DFT results

Q: What does DFT-PBEsol give for a TiO$_{2}$/GeO$_{2}$ superlattice (anatase structure, (001) orientation) ((m, n) = (1, 1) cation layers, stress σ = 0, space group I-4m2) (remark: not checked against measurements)?
A: The lowest zone-center optical phonon (12-atom cell, no LO-TO splitting) is 127 cm-1 and the highest zone-center optical phonon (12-atom cell, no LO-TO splitting) is 808 cm-1.

Task: estimate the DFT-PBEsol result for the Ruddlesden-Popper form of Sr$_{5}$Ti$_{4}$O$_{13}$ ((001) film at +2% biaxial strain, space group Cmc21) (remark: not checked against measurements).
Answer: lowest zone-center optical phonon (44-atom cell, no LO-TO splitting) 50 cm-1 and highest zone-center optical phonon (44-atom cell, no LO-TO splitting) 802 cm-1

Task: estimate the DFT-PBEsol result for anatase-phase TiO$_{2}$ ((101)-oriented film under +2% biaxial strain, space group C2/m) (remark: not checked against measurements).
Answer: lowest zone-center optical phonon (24-atom cell, no LO-TO splitting) 57 cm-1 and highest zone-center optical phonon (24-atom cell, no LO-TO splitting) 791 cm-1

Task: estimate the DFT-PBEsol result for rutile TiO2 with 2 Al for Ti and 1 O vacancy in 8 formula units (lowest arrangement found, (101) film clamped to the lattice of IrO2, space group P1) (remark: not checked against measurements).
Answer: lowest zone-center optical phonon (23-atom cell, no LO-TO splitting) 91 cm-1 and highest zone-center optical phonon (23-atom cell, no LO-TO splitting) 851 cm-1

Task: estimate the DFT-PBEsol result for perovskite LaScO3 ((001) film at +2% biaxial strain, space group P21/m) (remark: not checked against measurements).
Answer: lowest zone-center optical phonon (20-atom cell, no LO-TO splitting) 88 cm-1 and highest zone-center optical phonon (20-atom cell, no LO-TO splitting) 642 cm-1

Task: estimate the DFT-PBEsol result for TiO$_{2}$ (rutile) ((110) film strained 50% of the way to the lattice of RhO2, space group Cmm2) (remark: not checked against measurements).
Answer: lowest zone-center optical phonon (24-atom cell, no LO-TO splitting) 30 cm-1 and highest zone-center optical phonon (24-atom cell, no LO-TO splitting) 807 cm-1

Q: What does DFT-PBEsol give for perovskite-phase SrTiO$_{3}$ with Ce occupying 1 of the Ti sites in 8 formula units (stress-free, space group R3) (remark: not checked against measurements)?
A: The lowest zone-center optical phonon (40-atom cell, no LO-TO splitting) is 74 cm-1 and the highest zone-center optical phonon (40-atom cell, no LO-TO splitting) is 794 cm-1.

Q: What does DFT-PBEsol give for perovskite-type LaAlO$_{3}$ (stress-free, space group Imma) (remark: not checked against measurements)?
A: The lowest zone-center optical phonon (20-atom cell, no LO-TO splitting) is 34 cm-1 and the highest zone-center optical phonon (20-atom cell, no LO-TO splitting) is 753 cm-1.

Q: What does DFT-PBEsol give for rutile TiO$_{2}$ with 2 Al_Ti and 1 V_O per 16-f.u. cell (most energetically favorable configuration examined, (101) film with -1% biaxial misfit strain, symmetry P1) (remark: not checked against measurements; the rutile cell can't hold a distortion that may lower it; for one orientation of the dopants)?
A: The lowest zone-center optical phonon (47-atom cell, no LO-TO splitting) is 19 cm-1 and the highest zone-center optical phonon (47-atom cell, no LO-TO splitting) is 892 cm-1.

Q: What does DFT-PBEsol give for perovskite-phase SrTiO$_{3}$ with Ba occupying 4 of the Sr sites in 8 formula units (one quasi-random cell, (001) film clamped to the lattice of SrRuO3, space group P42mc) (remark: not checked against measurements; for one orientation of the dopants)?
A: The lowest zone-center optical phonon (40-atom cell, no LO-TO splitting) is 74 cm-1 and the highest zone-center optical phonon (40-atom cell, no LO-TO splitting) is 805 cm-1.

Task: estimate the DFT-PBEsol result for TiO$_{2}$ in the rutile structure with Sn occupying 1 of the Ti sites in 8 formula units (fully strained epitaxial (101) film on RuO$_{2}$, P1 phase) (remark: not checked against measurements; for one orientation of the dopants).
Answer: lowest zone-center optical phonon (24-atom cell, no LO-TO splitting) 26 cm-1 and highest zone-center optical phonon (24-atom cell, no LO-TO splitting) 817 cm-1

Q: What does DFT-PBEsol give for a perovskite SrTiO$_{3}$/SrZrO$_{3}$ (111) superlattice ((m, n) = (1, 1) cation layers, stress σ = 0, space group P21/c) (remark: not checked against measurements)?
A: The lowest zone-center optical phonon (40-atom cell, no LO-TO splitting) is 70 cm-1 and the highest zone-center optical phonon (40-atom cell, no LO-TO splitting) is 799 cm-1.

Task: estimate the DFT-PBEsol result for rutile TiO$_{2}$ with 2 La_Ti and 1 V_O per 8-f.u. cell (most energetically favorable configuration examined, (001) film with 0% biaxial misfit strain, symmetry P1) (remark: not checked against measurements; the rutile cell is partly reconstructed).
Answer: lowest zone-center optical phonon (23-atom cell, no LO-TO splitting) 86 cm-1 and highest zone-center optical phonon (23-atom cell, no LO-TO splitting) 837 cm-1

Q: What does DFT-PBEsol give for perovskite-type CaTiO$_{3}$ ((001) film coherently strained to SrVO$_{3}$, space group P21/m) (remark: not checked against measurements; its symmetry isn't settled; a negative frequency is imaginary)?
A: The lowest zone-center optical phonon (20-atom cell, no LO-TO splitting) is -14 cm-1 and the highest zone-center optical phonon (20-atom cell, no LO-TO splitting) is 794 cm-1.

Task: estimate the DFT-PBEsol result for La-doped, O-deficient anatase TiO$_{2}$ (2 La_Ti + 1 V_O in 16 f.u.) (minimum-energy configuration among those examined, symmetry P1, at zero applied stress) (remark: not checked against measurements; the anatase cell is partly reconstructed; functionals give different space groups).
Answer: lowest zone-center optical phonon (47-atom cell, no LO-TO splitting) 54 cm-1 and highest zone-center optical phonon (47-atom cell, no LO-TO splitting) 893 cm-1

Task: estimate the DFT-PBEsol result for perovskite SrTiO3 with 1 Bi for Sr and 1 Na for Sr in 4 formula units (lowest arrangement found, stress-free, space group Pm) (remark: not checked against measurements).
Answer: lowest zone-center optical phonon (20-atom cell, no LO-TO splitting) 72 cm-1 and highest zone-center optical phonon (20-atom cell, no LO-TO splitting) 821 cm-1

Q: What does DFT-PBEsol give for perovskite-type SrZrO$_{3}$ ((001) film, +2% biaxial epitaxial strain, Pnma) (remark: not checked against measurements)?
A: The lowest zone-center optical phonon (20-atom cell, no LO-TO splitting) is 79 cm-1 and the highest zone-center optical phonon (20-atom cell, no LO-TO splitting) is 757 cm-1.

Task: estimate the DFT-PBEsol result for a perovskite SrTiO$_{3}$/LaAlO$_{3}$ (111) superlattice ((m, n) = (1, 1) cation layers, stress σ = 0, space group I-4) (remark: not checked against measurements; its symmetry isn't settled).
Answer: lowest zone-center optical phonon (40-atom cell, no LO-TO splitting) 20 cm-1 and highest zone-center optical phonon (40-atom cell, no LO-TO splitting) 785 cm-1

Q: What does DFT-PBEsol give for perovskite SrTiO3 with 4 Ca for Sr in 8 formula units (one quasi-random cell, (001) film at +2% biaxial strain, space group Pm) (remark: not checked against measurements; for one orientation of the dopants)?
A: The lowest zone-center optical phonon (40-atom cell, no LO-TO splitting) is 45 cm-1 and the highest zone-center optical phonon (40-atom cell, no LO-TO splitting) is 804 cm-1.

Q: What does DFT-PBEsol give for a (001) superlattice of rutile TiO2 and GeO2 (2 and 1 cation planes in turn, stress-free, space group P21/c) (remark: not checked against measurements)?
A: The lowest zone-center optical phonon (36-atom cell, no LO-TO splitting) is 59 cm-1 and the highest zone-center optical phonon (36-atom cell, no LO-TO splitting) is 793 cm-1.

Q: What does DFT-PBEsol give for perovskite SrTiO$_{3}$ with 2 substitutional Ga_Ti and 1 V_O in 8 formula units (most stable of the arrangements considered, mechanically free, symmetry Pm) (remark: not checked against measurements; its symmetry isn't settled)?
A: The lowest zone-center optical phonon (39-atom cell, no LO-TO splitting) is 21 cm-1 and the highest zone-center optical phonon (39-atom cell, no LO-TO splitting) is 834 cm-1.

Q: What does DFT-PBEsol give for perovskite-phase SrTiO$_{3}$ with Zr occupying 1 of the Ti sites in 4 formula units (film orientation: (001), biaxial strain: +1%, SG: P1) (remark: not checked against measurements; for one orientation of the dopants)?
A: The lowest zone-center optical phonon (20-atom cell, no LO-TO splitting) is 52 cm-1 and the highest zone-center optical phonon (20-atom cell, no LO-TO splitting) is 808 cm-1.

Q: What does DFT-PBEsol give for perovskite-phase SrTiO$_{3}$ with Zr occupying 1 of the Ti sites in 4 formula units (fully strained epitaxial (001) film on LaNiO$_{3}$, P4 phase) (remark: not checked against measurements; for one orientation of the dopants)?
A: The lowest zone-center optical phonon (20-atom cell, no LO-TO splitting) is 100 cm-1 and the highest zone-center optical phonon (20-atom cell, no LO-TO splitting) is 850 cm-1.

Q: What does DFT-PBEsol give for perovskite SrTiO3 with 1 La for Sr and 1 Al for Ti in 4 formula units (lowest arrangement found, (110) film at +2% biaxial strain, space group P1) (remark: not checked against measurements; for one orientation of the dopants)?
A: The lowest zone-center optical phonon (20-atom cell, no LO-TO splitting) is 56 cm-1 and the highest zone-center optical phonon (20-atom cell, no LO-TO splitting) is 782 cm-1.